Task: estimate the the Boltzmann equation for a metal (on r²SCAN's electron-phonon coupling, with PBEsol's spin-orbit correction) result for Mg2TaAlB8 in P6/mmm, no. 191 (spin-orbit: if heavy).
Answer: phonon-limited electrical resistivity at 300 K 10.88 uOhm cm, phonon-limited resistivity at 300 K along the most conductive direction (r2SCAN, with any spin-orbit correction) 8.16 uOhm cm, resistivity anisotropy ρ_max/ρ_min (r2SCAN, with any spin-orbit correction) 4.02, conduction-electron mean free path at 300 K calculated with r2SCAN plus any correction for spin-orbit interaction 18.5 nm, τ_Drude (300 K, r2SCAN, SOC-corrected where applicable) 17.7 fs and r2SCAN square-wire resistivity ρ (w = 8 nm, T = 300 K, any SOC correction included) 18.8 uOhm cm

Task: estimate the HSE06 result for ruthenium ditelluride (RuTe2) in P-31m, no. 162.
Answer: theoretical band gap 0.63 eV
Experimentally, RuTe2 (phase not stated) has a band gap of 0.25 eV.

Task: estimate the HSE06 result for C3F in R-3m, no. 166.
Answer: theoretical direct gap E_g^dir 5.86 eV

Q: What does r2SCAN give for D03 Fe3Co in Fm-3m?
A: The crystallographic density D_x is 8.25 g/cc, the decomposition energy ΔE_d (compound minus competing phases) is 17 meV/atom, the atomisation energy per atom is 4.79 eV per atom and the DOS at the Fermi level is 0.32 per eV per atom.

Q: What does r2SCAN give for RhSn in P-62m, no. 189?
A: The lowest principal value of ρ_e-ph at 300 K from the r2SCAN functional is 2.28 uOhm cm, the resistivity anisotropy ρ_max/ρ_min (r2SCAN) is 19.63, the phonon-limited resistivity at 77 K from the Ziman formula (r2SCAN) is 1.12 uOhm cm, the temperature coefficient of resistivity (TCR) due to electron-phonon scattering at 300 K, calculated with r2SCAN is 0.353 % per K, the τ_Drude (300 K, r2SCAN) is 27.7 fs and the ħω_p (r²SCAN) is 5.34 eV.

Q: What does r²SCAN+rVV10 give for Na2Li2Ca8BiSb3O4 in Pmmm, no. 47?
A: The net magnetization is 0.00 μB per atom.

Q: What does AMSET without the carriers' screening of phonons (r²SCAN's bands fitted to HSE06's, with spin-orbit coupling) give for Ag2CdGeS4 in Pna21, no. 33?
A: The ratio of POP to total scattering rate for holes in the pristine crystal at T = 900 K is 91 %, the ratio of the maximum p-type power factor along the best axis to the worst-axis power factor at the same carrier concentration (AMSET, 900 K) is 1.8, the doping-optimised p-type AMSET power factor along the most favourable axis at 900 K is 4.8 μW/(cm K²), the AMSET-predicted p-type electrical conductivity at a carrier density of 10¹⁹ cm⁻³ and T = 900 K is 2 S/cm and the AMSET-calculated mobility at 900 K for a hole concentration of 10¹⁹ cm⁻³ is 1 cm²/(V s).

Q: What does r²SCAN+rVV10 give for AgInS2 in Pna21?
A: The crystallographic density D_x is 4.91 g/cc, the decomposition energy ΔE_d (compound minus competing phases) is -9 meV/atom and the atomisation energy per atom is 3.55 eV per atom.
In experiments on AgInS2 (chalcopyrite, I-42d), the density is 5 g/cm³ (low-temperature form).

Q: What does r²SCAN+rVV10 give for KTlTe in Pnma, no. 62?
A: The crystallographic density D_x is 5.57 g/cc, the decomposition energy ΔE_d (compound minus competing phases) is 10 meV/atom and the atomisation energy per atom is 2.70 eV per atom.

Task: estimate the r²SCAN+rVV10 result for HgCd2ZnSe4 in P-42m, no. 111.
Answer: rigidity modulus 17 GPa and Young modulus 45 GPa

Task: estimate the r2SCAN result for DyMgNi4 in F-43m, no. 216.
Answer: mean atomic volume 13.8 Å³ per atom

Q: What does Boltzmann equation in r²SCAN give for BeAlF5 in C2/c, no. 15 (temperature: 300)?
A: The average κ_L at 300 K (BTE, r2SCAN) is 8.31 W m⁻¹ K⁻¹, the lattice thermal conductivity along the least conductive direction at 300 K (r2SCAN) is 4.60 W m⁻¹ K⁻¹, the ratio of largest to smallest principal lattice thermal conductivity at 300 K from the phonon Boltzmann equation at the r²SCAN level is 2.50, the average phonon linewidth-to-frequency ratio at 300 K from the Boltzmann transport equation with r2SCAN is 1.56 % and the off-diagonal fraction κ_OD/κ_L at 300 K (BTE, r2SCAN) is 6.27 %.

Q: What does G0W0 with spin-orbit coupling give for ZnSiN2 in I-42d?
A: The theoretical band gap is 5.13 eV.

Q: What does r2SCAN give for WRu3 in P-6m2, no. 187?
A: The crystallographic density D_x is 14.31 g/cc, the decomposition energy ΔE_d (compound minus competing phases) is 131 meV/atom, the atomisation energy per atom is 6.63 eV per atom and the DOS at the Fermi level is 0.98 per eV per atom.

Q: What does HSE06 with independent particles give for LuBi3O6 in R-3, no. 148 (wavelength: 193)?
A: The optical absorption coefficient at 193 nm (HSE06 bands) is 81.56 per μm, the ε_∞ (HSE06-IPA) is 4.84 and the Abbe value based on the HSE06 electronic structure is 17.9.

Task: estimate the PBEsol, with the gap widened to HSE06's result for Au2GaAlO4 in P-3m1 (carriers: holes).
Answer: electronic part of the relative permittivity after widening the bandgap to that of HSE06 7.0 and ε_static (E_g widened to the HSE06 value) 11.6

Q: What does r²SCAN+rVV10 give for YHf3S6 in I41/amd, no. 141?
A: The mean atomic volume is 21.2 Å³ per atom.

Task: estimate the HSE06 result for niobium oxide dibromide (NbOBr2) in C2, no. 5.
Answer: theoretical band gap 1.73 eV

Task: estimate the HSE06+D3 result for As2Te2S in R-3m.
Answer: mean atomic volume 23.6 Å³ per atom

Task: estimate the r²SCAN with the gap of HSE06, with independent particles result for LaAl4Sb5 in P3m1, no. 156.
Answer: k_film(365 nm) 1.99 and thin-film refractive index (n) at λ = 365 nm 3.77

Task: estimate the r²SCAN+U result for Cu2AsO4 in Pnma (remark: the magnetic order is undecided).
Answer: maximum local magnetic moment 0.69 μ_B, saturation magnetic polarisation J_s 0.00 T and ferromagnetic stabilization energy relative to the lowest competing magnetic order -0.3 meV per magnetic atom

Q: What does r²SCAN+rVV10 give for Na2TiOS2 in P21/c, no. 14?
A: The crystallographic density D_x is 2.40 g/cc, the decomposition energy ΔE_d (compound minus competing phases) is -8 meV/atom and the atomisation energy per atom is 4.64 eV per atom.

Q: What does r²SCAN+U give for CrV(BO3)2 in R-3, no. 148 (temperature: 300)?
A: The 4-phonon to total scattering rate ratio τ_4ph⁻¹/τ_tot⁻¹ for heat-carrying modes (phonon BTE, r2SCAN+U, 300 K) is 2.6 % and the Λ_50 (r2SCAN+U phonon BTE, 300 K) is 60.0 nm.

Task: estimate the Boltzmann equation in PET-MAD, on a structure that the potential relaxed and DFT didn't result for Mg2BN2Cl in R-3m, no. 166 (temperature: 300).
Answer: κ_C/(κ_P + κ_C) at 300 K (phonon BTE, ML potential) 2.08 %, proportion of heat-carrying phonon scattering due to 4-phonon interactions at 300 K (Peierls-Boltzmann equation, machine-learning force field) 20.1 %, κ-weighted median phonon MFP (MLIP, BTE, 300 K) 11.6 nm, aa component of the lattice thermal conductivity tensor at 300 K (phonon Boltzmann equation, ML interatomic potential) 12.73 W m⁻¹ K⁻¹, BTE-calculated LTC along the b axis at 300 K using a machine-learning force field (MLFF) 12.73 W m⁻¹ K⁻¹ and c-axis κ_lat at 300 K from Boltzmann transport with a machine-learned force field 7.17 W m⁻¹ K⁻¹